First-principles data

Ag2MgGeO4 (space group Pc), temperature: 300 / DFT-r2SCAN / lattice thermal conductivity along c at 300 K by the Boltzmann equation in r2SCAN: 0.75 W/(m K)
ordered Mg$_{0.5}$Cd$_{0.5}$Se (space group Pna2$_1$, #33), temperature: 300 / DFT-r2SCAN / lattice thermal conductivity along c at 300 K by the Boltzmann equation in r2SCAN: 5.27 W/(m K)
SnCdCu$_2$TeS$_3$ (space group Cm, #8), temperature: 300 / DFT-r2SCAN / lattice thermal conductivity along c at 300 K by the Boltzmann equation in r2SCAN: 4.23 W/(m K)
Zn2GeSe4 (space group I-4), temperature: 300, grain: 20 / DFT-r2SCAN / lattice thermal conductivity along c at 300 K by the Boltzmann equation in r2SCAN: 6.45 W/(m K)